Simulation summary

| formula | system | method | remark | decadic logarithm of the reverse reaction rate constant, k in s⁻¹, at 250 °C |
|---|---|---|---|---|
| pristine Ir(111) | reaction MoOCl4 → MoOCl3* + Cl*, lateral cell area 1.02 nm², under 10 Pa of gas | transition-state theory on r2SCAN+rVV10 | this method missed its lab check on sticking probabilities; a lower, reacted state exists; other bonds change too | 8.8 |